First-principles data

Within r²SCAN, RhPtCu₆ in P4/mmm is found to have an a-axis length of 3.667 angstrom and a c lattice constant of 7.326 angstrom.
Within PET-OMat-S (machine-learned potential), Ta₄CoIr₅Al₆ in I4̄2m is found to have a S-wave velocity of the polycrystalline material of 2.148 km s⁻¹ and a Debye temperature from elastic constants of 290.5 K.
A neutral native Co interstitial in Sc₃RuCoGa₄ in P3 (27-site supercell) was studied in BEEF-vdW, where its density of states within about 0.4 eV of the Fermi energy equals 0.561 states/eV per atom.
Within LDA, the (010) surface of Hf₃ZrC₂N₂ in C2/m (slab thickness = 6.5 Å) is found to have a density of states within about 0.2 eV of the Fermi energy of 0.546 states/eV per atom.
Within r2SCAN+rVV10, Al substituting for Zn (site 4 of 4) in HgZn2Te3 in Pm (1 in 8) is found to have a calculated max. energy gap near EF of 0.724 eV and a calculated energy separation between the highest filled and lowest empty states of 0.000 eV.
A neutral vacant Si site (site 4 of 7) in ordered Sn₀.₅Si₃.₅C in Cm (pure-element reservoirs, 30-atom supercell) was studied in r²SCAN (remark: doubtful: a missing or small moment may come from starting with too little spin, or none), where its defect formation energy equals 3.7 eV.
A neutral vacant Ge site (site 2 of 3) in Sr₂Pt₃AuGe₄ in P4̄m2 (30-site supercell) was studied in r²SCAN, where its density of states within about 0.4 eV of the Fermi energy equals 0.424 states/eV per atom.
The (101̄0) surface of LiOsF₆ in R3̄ (slab thickness = 4.6 Å) was studied in HSE06, where its maximum local spin moment equals 1.688 μB.
Within GGA-PBEsol, a neutral vacant As site (site 1 of 3) in Ca₂Pt₃CuAs₄ in P4̄m2 (pure-element reservoirs, 30-atom supercell) (remark: doubtful) is found to have a defect formation energy of 1.0 eV.
A neutral Y-on-Pt antisite defect (site 1 of 3) in Y₂Pt₄GeSi₃ in P4̄m2 (pure-element reservoirs, 30-atom supercell) was studied in LAK (remark: doubtful: it includes the strain energy of another functional's geometry), where its defect formation energy equals 2.2 eV.
Within r²SCAN, Co substituting for Ni in HfTiNi4 in F-43m (1 in 16) is found to have a density of states within about 0.4 eV of the Fermi energy of 0.983 states/eV per atom.
Within optPBE-vdW, the (100) surface of InGaAl₃P₅ in Imm2 (slab thickness = 7.8 Å) is found to have an ionization potential of 5.7 eV.